First-principles data

| Crystal | Symmetry | Method | Net moment [μB per atom] |
|---|---|---|---|
| pyrochlore Mn2O7Sc2 | - | r2SCAN | 0.5 |
| Li7BiSe2 | C2/m | r2SCAN | 0.0 |
| BiNaO4Ti | P21/c | r²SCAN+rVV10 | 0.0 |
| Ba4Bi4HfK4O24Sn3 | I4mm | r2SCAN | 0.0 |